Computed values

[r²SCAN] RbBeF3 (P212121): average atomic basin volume of rubidium from Bader analysis = 26.6 Å^3, average atomic basin volume of beryllium from Bader analysis = 1.3 Å^3, average atomic basin volume of fluorine from Bader analysis = 16.7 Å^3
[r²SCAN] TaPd4Pt (C2/m): formation enthalpy = -0.37 eV atom⁻¹
[r2SCAN+rVV10] Sr5CaSe6 (C2/m): formation enthalpy = -2.37 eV atom⁻¹
[r2SCAN+U] Ni3Ti3Te2O16 (Cm): calculated direct gap E_g^dir = 0.43 eV, calculated E_g (with SOC) = 0.43 eV
[r²SCAN] La2PdCuZn4 (Amm2): N(E_F) = 0.40 per eV per atom
[r²SCAN] CaPa2MoO8 (Cmmm): magnetization = 0.14 T
[r²SCAN] Cs4Ga5Al (C2): distance between nearest gallium atoms = 2.47 Å, closest Ga–Al contact distance = 2.48 Å, closest Cs–Ga contact distance = 3.76 Å
[r²SCAN] TaNbWMn (P4mm): bulk elastic modulus = 243 GPa
[r2SCAN+rVV10] BaNiO3-type BaTiSe3: modulus of the titanium nuclear quadrupole coupling e²Qq/h = 14.6 MHz, highest NQR transition frequency for Ti = 3.14 MHz, electric field gradient V_zz at Se = -6.29 ×10²¹ V/m², EFG asymmetry (Se) = 0.01
[r²SCAN] Sc3Zr3FeSb2 (P-62m): magnitude of the Sc spin magnetic moment with spin-orbit coupling = 0.17 Bohr magnetons, magnitude of the Fe spin magnetic moment with spin-orbit coupling = 2.42 Bohr magnetons, net μ_spin (SOC) = 1.30 μB per formula unit
[r2SCAN+rVV10] LiTl2SrI5 (Cmc21): mean Bader charge on lithium atoms = 0.89 e, mean Bader charge on thallium atoms = 0.63 e, mean Bader charge on strontium atoms = 1.53 e, mean Bader charge on iodine atoms = -0.74 e
[r2SCAN+rVV10] AgS4 (C2/m): bulk elastic modulus = 30 GPa
[r²SCAN] Fe6Rh5Ir (Immm): formation enthalpy = -0.22 eV atom⁻¹
[r²SCAN] Sc3Mg2Pt3 (P63/mcm): mean Bader charge on scandium atoms = 1.60 e, mean Bader charge on magnesium atoms = 1.55 e, mean Bader charge on platinum atoms = -2.63 e
[r²SCAN] LuNiOsSi2 (I-4m2): mean Bader charge on lutetium atoms = 1.72 e, mean Bader charge on nickel atoms = -0.37 e, mean Bader charge on osmium atoms = -2.04 e, mean Bader charge on silicon atoms = 0.35 e
[r2SCAN+rVV10] Sr2ScInSe5 (Cmc21): occupation n_3d per Sc atom = 1.6, occupation n_5s per In atom = 1.0, occupied In 5s band centre relative to the VBM = -6.22 eV, occupation n_5p per In atom = 1.7, occupation n_4p per Se atom = 5.0, occupied Se 4p band centre relative to the VBM = -1.87 eV